First-principles data

Formula; Space group; System; Functional; Result
NaSCN; Pnma; (011) facet; the study of adsorption in HSE06+D4 (starting from r2SCAN's structures); ΔE_H* (HSE06+D4) 1.39 eV
Ca3TeO6; R-3; (11-20) facet; r²SCAN; molecular H2 adsorption energy (DFT, r2SCAN) -0.19 eV
RhLa2Si3; P6/mmm; -; r²SCAN; "G-modulus 61 GPa; elastic modulus (E) 151 GPa"
Zn6Rh5Mn; Immm; -; r²SCAN; "spin polarization P of the electric current (P < 0 for minority spin) 0.00 %; min. plasma freq. over all directions 3.97 eV; largest principal value of the plasma frequency tensor 4.51 eV; ρλ 16.8 10⁻¹⁶ Ω m²; (ρλ)_min (best transport axis) 15.0 10⁻¹⁶ Ω m²; resistivity × electron MFP, worst axis 18.9 10⁻¹⁶ Ω m²"